First-principles data

BaNi2Al (space group Pmmn); r²SCAN; Drude plasma frequency 3.42 eV; rms Fermi velocity ⟨v_F²⟩^(1/2) 4.81 ×10⁵ m/s; ρ$_{0λ}$ product 21.3 ×10⁻¹⁶ Ω m²; plasma frequency along the direction where it is lowest 1.51 eV; ħω_p (max) 4.49 eV; ρλ product along the best axis 13.3 ×10⁻¹⁶ Ω m²
Co5Ni3 (space group Cmmm); r²SCAN; Drude plasma frequency 6.66 eV; rms Fermi velocity ⟨v_F²⟩^(1/2) 4.55 ×10⁵ m/s; ρ$_{0λ}$ product 7.42 ×10⁻¹⁶ Ω m²; plasma frequency along the direction where it is lowest 6.59 eV; ħω_p (max) 6.73 eV; ρλ product along the best axis 7.17 ×10⁻¹⁶ Ω m²
Hf4InAlC2 (space group P-3m1); r²SCAN; Drude plasma frequency 4.16 eV; rms Fermi velocity ⟨v_F²⟩^(1/2) 6.70 ×10⁵ m/s; ρ$_{0λ}$ product 19.5 ×10⁻¹⁶ Ω m²; plasma frequency along the direction where it is lowest 1.97 eV; ħω_p (max) 4.91 eV; ρλ product along the best axis 14.5 ×10⁻¹⁶ Ω m²
NbIr (space group P4/mmm); r²SCAN; Drude plasma frequency 7.88 eV; rms Fermi velocity ⟨v_F²⟩^(1/2) 7.10 ×10⁵ m/s; ρ$_{0λ}$ product 5.92 ×10⁻¹⁶ Ω m²; plasma frequency along the direction where it is lowest 7.81 eV; ħω_p (max) 7.92 eV; ρλ product along the best axis 5.78 ×10⁻¹⁶ Ω m²
Ni5PdPt6 (space group Cmmm); r²SCAN; Drude plasma frequency 5.97 eV; rms Fermi velocity ⟨v_F²⟩^(1/2) 4.61 ×10⁵ m/s; ρ$_{0λ}$ product 7.49 ×10⁻¹⁶ Ω m²; plasma frequency along the direction where it is lowest 5.25 eV; ħω_p (max) 6.45 eV; ρλ product along the best axis 6.68 ×10⁻¹⁶ Ω m²
Mg$_{3}$Ga (space group Pm$\bar{3}$m); r²SCAN; Drude plasma frequency 7.77 eV; rms Fermi velocity ⟨v_F²⟩^(1/2) 11.2 ×10⁵ m/s; ρ$_{0λ}$ product 9.36 ×10⁻¹⁶ Ω m²
Sr$_{3}$Ag$_{2}$Sb$_{3}$ (space group Cmcm); r²SCAN+rVV10; Drude plasma frequency 1.85 eV; rms Fermi velocity ⟨v_F²⟩^(1/2) 3.65 ×10⁵ m/s; ρ$_{0λ}$ product 54.8 ×10⁻¹⁶ Ω m²; plasma frequency along the direction where it is lowest 1.49 eV; ħω_p (max) 2.26 eV; ρλ product along the best axis 36.0 ×10⁻¹⁶ Ω m²
Mg$_{8}$CuGa$_{2}$ (space group C2/m); r²SCAN; Drude plasma frequency 5.30 eV; rms Fermi velocity ⟨v_F²⟩^(1/2) 8.21 ×10⁵ m/s; ρ$_{0λ}$ product 15.0 ×10⁻¹⁶ Ω m²; plasma frequency along the direction where it is lowest 5.03 eV; ħω_p (max) 5.61 eV; ρλ product along the best axis 13.8 ×10⁻¹⁶ Ω m²
La$_{4}$AgGeN (space group Cmcm); r²SCAN; Drude plasma frequency 0.61 eV; rms Fermi velocity ⟨v_F²⟩^(1/2) 2.23 ×10⁵ m/s; ρ$_{0λ}$ product 328 ×10⁻¹⁶ Ω m²; plasma frequency along the direction where it is lowest 0.53 eV; ħω_p (max) 0.73 eV; ρλ product along the best axis 261 ×10⁻¹⁶ Ω m²
Sc$_{2}$HfCuAu$_{2}$Zn$_{3}$ (space group Amm2); r²SCAN; Drude plasma frequency 3.76 eV; rms Fermi velocity ⟨v_F²⟩^(1/2) 3.80 ×10⁵ m/s; ρ$_{0λ}$ product 15.4 ×10⁻¹⁶ Ω m²; plasma frequency along the direction where it is lowest 2.24 eV; ħω_p (max) 5.52 eV; ρλ product along the best axis 7.83 ×10⁻¹⁶ Ω m²
ScVC$_{2}$ (space group P6$_{3}$/mmc); r²SCAN; Drude plasma frequency 4.52 eV; rms Fermi velocity ⟨v_F²⟩^(1/2) 4.98 ×10⁵ m/s; ρ$_{0λ}$ product 12.6 ×10⁻¹⁶ Ω m²; plasma frequency along the direction where it is lowest 3.68 eV; ħω_p (max) 4.88 eV; ρλ product along the best axis 10.5 ×10⁻¹⁶ Ω m²
Sc6Sn2Sb (space group P-62m); r²SCAN; Drude plasma frequency 1.93 eV; rms Fermi velocity ⟨v_F²⟩^(1/2) 2.08 ×10⁵ m/s; ρ$_{0λ}$ product 29.9 ×10⁻¹⁶ Ω m²; plasma frequency along the direction where it is lowest 1.60 eV; ħω_p (max) 2.46 eV; ρλ product along the best axis 19.1 ×10⁻¹⁶ Ω m²
Mg$_{6}$Rh$_{2}$Ir (space group P$\bar{3}$m1); r²SCAN; Drude plasma frequency 4.85 eV; rms Fermi velocity ⟨v_F²⟩^(1/2) 6.82 ×10⁵ m/s; ρ$_{0λ}$ product 15.1 ×10⁻¹⁶ Ω m²; plasma frequency along the direction where it is lowest 3.98 eV; ħω_p (max) 5.23 eV; ρλ product along the best axis 13.4 ×10⁻¹⁶ Ω m²
Sc10Ge3Te3 (space group P-62m); r²SCAN; Drude plasma frequency 2.05 eV; rms Fermi velocity ⟨v_F²⟩^(1/2) 2.56 ×10⁵ m/s; ρ$_{0λ}$ product 33.6 ×10⁻¹⁶ Ω m²; plasma frequency along the direction where it is lowest 1.79 eV; ħω_p (max) 2.51 eV; ρλ product along the best axis 24.5 ×10⁻¹⁶ Ω m²
Ba$_{2}$Fe$_{3}$B$_{5}$ (space group C2); r²SCAN; Drude plasma frequency 1.38 eV; rms Fermi velocity ⟨v_F²⟩^(1/2) 1.61 ×10⁵ m/s; ρ$_{0λ}$ product 44.5 ×10⁻¹⁶ Ω m²; plasma frequency along the direction where it is lowest 1.24 eV; ħω_p (max) 1.53 eV; ρλ product along the best axis 37.2 ×10⁻¹⁶ Ω m²
Co$_{2}$PdPt$_{9}$ (space group P4/mmm); r²SCAN; Drude plasma frequency 5.02 eV; rms Fermi velocity ⟨v_F²⟩^(1/2) 4.04 ×10⁵ m/s; ρ$_{0λ}$ product 8.94 ×10⁻¹⁶ Ω m²; plasma frequency along the direction where it is lowest 4.30 eV; ħω_p (max) 5.34 eV; ρλ product along the best axis 8.03 ×10⁻¹⁶ Ω m²
Ba$_{5}$Ag$_{2}$N$_{2}$ (space group C2/m); r²SCAN+rVV10; Drude plasma frequency 1.57 eV; rms Fermi velocity ⟨v_F²⟩^(1/2) 3.80 ×10⁵ m/s; ρ$_{0λ}$ product 79.8 ×10⁻¹⁶ Ω m²; plasma frequency along the direction where it is lowest 1.38 eV; ħω_p (max) 1.83 eV; ρλ product along the best axis 62.9 ×10⁻¹⁶ Ω m²
BaIr$_{2}$Ge$_{2}$ (space group Fddd); r²SCAN; Drude plasma frequency 2.39 eV; rms Fermi velocity ⟨v_F²⟩^(1/2) 3.39 ×10⁵ m/s; ρ$_{0λ}$ product 36.2 ×10⁻¹⁶ Ω m²; plasma frequency along the direction where it is lowest 1.90 eV; ħω_p (max) 2.81 eV; ρλ product along the best axis 29.6 ×10⁻¹⁶ Ω m²
NaV$_{3}$Cl$_{8}$ (space group R$\bar{3}$m); r²SCAN+U+rVV10; Drude plasma frequency 0.39 eV; rms Fermi velocity ⟨v_F²⟩^(1/2) 0.87 ×10⁵ m/s; ρ$_{0λ}$ product 303 ×10⁻¹⁶ Ω m²; plasma frequency along the direction where it is lowest 0.30 eV; ħω_p (max) 0.43 eV; ρλ product along the best axis 264 ×10⁻¹⁶ Ω m²
Ti$_{4}$TaIr (space group C2/m); r²SCAN; Drude plasma frequency 3.32 eV; rms Fermi velocity ⟨v_F²⟩^(1/2) 2.50 ×10⁵ m/s; ρ$_{0λ}$ product 11.9 ×10⁻¹⁶ Ω m²; plasma frequency along the direction where it is lowest 2.98 eV; ħω_p (max) 3.57 eV; ρλ product along the best axis 10.7 ×10⁻¹⁶ Ω m²
Y$_{2}$Co (space group C2/m); r²SCAN; Drude plasma frequency 1.69 eV; rms Fermi velocity ⟨v_F²⟩^(1/2) 2.17 ×10⁵ m/s; ρ$_{0λ}$ product 39.3 ×10⁻¹⁶ Ω m²; plasma frequency along the direction where it is lowest 1.37 eV; ħω_p (max) 1.91 eV; ρλ product along the best axis 31.8 ×10⁻¹⁶ Ω m²
MgPdZn$_{3}$ (space group P2$_{1}$/m); r²SCAN; Drude plasma frequency 4.99 eV; rms Fermi velocity ⟨v_F²⟩^(1/2) 7.99 ×10⁵ m/s; ρ$_{0λ}$ product 16.7 ×10⁻¹⁶ Ω m²; plasma frequency along the direction where it is lowest 4.11 eV; ħω_p (max) 5.64 eV; ρλ product along the best axis 13.9 ×10⁻¹⁶ Ω m²
YRhBC (space group P4/nmm); r²SCAN; Drude plasma frequency 4.88 eV; rms Fermi velocity ⟨v_F²⟩^(1/2) 5.91 ×10⁵ m/s; ρ$_{0λ}$ product 12.8 ×10⁻¹⁶ Ω m²; plasma frequency along the direction where it is lowest 3.49 eV; ħω_p (max) 5.44 eV; ρλ product along the best axis 10.7 ×10⁻¹⁶ Ω m²
WMo3Te2Se4S2 (space group P3m1); r²SCAN+rVV10; Drude plasma frequency 0.51 eV; rms Fermi velocity ⟨v_F²⟩^(1/2) 1.81 ×10⁵ m/s; ρ$_{0λ}$ product 376 ×10⁻¹⁶ Ω m²; plasma frequency along the direction where it is lowest 0.00 eV; ħω_p (max) 0.63 eV; ρλ product along the best axis 250 ×10⁻¹⁶ Ω m²